First-principles data

Ga2Sc5Si [I4/mcm, tetragonal] | r2SCAN | resistivity × MFP, worst axis: 32.2 ×10⁻¹⁶ Ω m² | charge-current spin polarization P_j: 16 %
Hf4ZnC2 [Cmcm] | r2SCAN | resistivity × MFP, worst axis: 39.0 ×10⁻¹⁶ Ω m²
RuCr3Nb2 [P63/mmc, hexagonal] | r2SCAN | resistivity × MFP, worst axis: 26.8 ×10⁻¹⁶ Ω m²
Ca4Au3Sn [R-3m] | r2SCAN | resistivity × MFP, worst axis: 20.9 ×10⁻¹⁶ Ω m²
BiAgPd3 [P21/m, monoclinic] | r2SCAN | resistivity × MFP, worst axis: 17.0 ×10⁻¹⁶ Ω m²
Sn2GaSc6 [P-62m, hexagonal] | r2SCAN | resistivity × MFP, worst axis: 76.1 ×10⁻¹⁶ Ω m² | charge-current spin polarization P_j: 64 %
Ag2SbBr6 [Pnnm, orthorhombic] | r2SCAN+rVV10 | resistivity × MFP, worst axis: 78.5 ×10⁻¹⁶ Ω m²
RuIrTe6 [P-1] | r2SCAN+rVV10 | resistivity × MFP, worst axis: 37.3 ×10⁻¹⁶ Ω m²
Sc6BiSb3As2 [C2/m] | r2SCAN | resistivity × MFP, worst axis: 56.3 ×10⁻¹⁶ Ω m²
Pt4Pd5Mg2 [P-1, triclinic] | r2SCAN | resistivity × MFP, worst axis: 18.5 ×10⁻¹⁶ Ω m²
Ag5Ga7 [C2/m] | r2SCAN | resistivity × MFP, worst axis: 19.0 ×10⁻¹⁶ Ω m²
ordered VW0.5Mo2.5 [I4/mmm, tetragonal] | r2SCAN | resistivity × MFP, worst axis: 9.25 ×10⁻¹⁶ Ω m²
InFe2Y [Pmma, orthorhombic] | r2SCAN | resistivity × MFP, worst axis: 19.9 ×10⁻¹⁶ Ω m² | charge-current spin polarization P_j: 49 %
Al2Mg [P63/mmc, hexagonal] | r2SCAN | resistivity × MFP, worst axis: 11.1 ×10⁻¹⁶ Ω m²
Zn3Au5Y4 [Pm, monoclinic] | r2SCAN | resistivity × MFP, worst axis: 25.7 ×10⁻¹⁶ Ω m²
Ga2Ag [P-3m1, trigonal] | r2SCAN | resistivity × MFP, worst axis: 14.6 ×10⁻¹⁶ Ω m²